SrCa2Cd [Cmcm], wavelength: 532, thickness: 10 by DFT-PBEsol → lowest of the three principal plasma energies 2.31 eV, intermediate principal plasma energy normalized to the largest 0.76, reflectance at 532 nm 67 %, negative of the ratio of the real to the imaginary part of the permittivity at 532 nm 1.48, CIE L* 86, CIELAB red–green component -1